First-principles data

At the a photovoltaic cell's simulation (drift-diffusion, with HSE06's gap and AMSET on r²SCAN's bands) level, BaCu2S2 in P21/c shows a power conversion efficiency under 405 nm laser illumination of 49.4 %, a FF under 405 nm laser irradiation of 88 %, a short-circuit current density J$_{sc}$ normalized to laser irradiance at 405 nm of 325 mA/W and an open-circuit voltage (V$_{OC}$) at a laser wavelength of 405 nm of 1.73 V.
At the a photovoltaic cell's simulation (drift-diffusion, with HSE06's gap and AMSET on r²SCAN's bands) level, orthorhombic Pb$_2$HfO$_4$ in Pbam, orthorhombic (light: 405, lifetime: 1, gap: HSE06, bands: semilocal) shows a power conversion efficiency under 405 nm laser illumination of 1.1 %, an open-circuit voltage (V$_{OC}$) at a laser wavelength of 405 nm of 2.15 V, a short-circuit current density J$_{sc}$ normalized to laser irradiance at 405 nm of 10 mA/W and a FF under 405 nm laser irradiation of 49 %.
According to a photovoltaic cell's simulation (drift-diffusion, with HSE06's gap and AMSET on r²SCAN's bands), monoclinic SbI$_2$Cl in P2$_1$, monoclinic has a power conversion efficiency under 405 nm laser illumination of 43.9 %, a FF under 405 nm laser irradiation of 75 %, a short-circuit current density J$_{sc}$ normalized to laser irradiance at 405 nm of 304 mA/W and an open-circuit voltage (V$_{OC}$) at a laser wavelength of 405 nm of 1.92 V.
According to a photovoltaic cell's simulation (drift-diffusion, with HSE06's gap and AMSET on r²SCAN's bands), MgZnSe2 in Pna21 (light: 405, lifetime: 1, gap: HSE06, bands: semilocal) has a power conversion efficiency under 405 nm laser illumination of 65.5 %, an open-circuit voltage (V$_{OC}$) at a laser wavelength of 405 nm of 2.43 V, a short-circuit current density J$_{sc}$ normalized to laser irradiance at 405 nm of 321 mA/W and a FF under 405 nm laser irradiation of 84 %.